Simulation summary

| crystal | space group | system | theory | remark | result |
|---|---|---|---|---|---|
| C4Br4S3 | P-1 | - | rVV10 | doubtful | me* 1.42 m_e |
| AgAlS2 | P3m1 | +3% shear strain between [1-100] and [0001] | PET-OMat-S (machine-learned potential) | - | total energy per atom referenced to zero strain 0.908 meV per atom; stress in shear 0.550 GPa |
| Ag4SiGeS6 | P1 | +2% uniaxial strain along [100] | HSE06 | - | computed minimum direct band gap 1.907 eV |
| LiTaTe2 | P63/mmc | - | SevenNet-0 (machine-learned potential) | - | enthalpy of formation -0.52 eV/atom |
| Cs2NaVClF5 | I4mm | - | optB88-vdW | - | computed Eg 0.38 eV |
| ZrTiVN3 | P3m1 | -4.5% biaxial strain in the (11-20) plane, other dimensions held | PET-OMat-S (machine-learned potential) | - | total energy per atom referenced to zero strain 85.24 meV per atom; average in-plane stress (tensile positive) -33.56 GPa |
| La2Ni4RhB4 | Fmmm | - | PBEsol | - | density of states N(E) averaged over approximately EF ± 0.4 eV 0.572 states/eV per atom |
| FeB-type TiSi | Pnma | - | HSE06 | - | average volume per atom 14.6 Å^3/atom |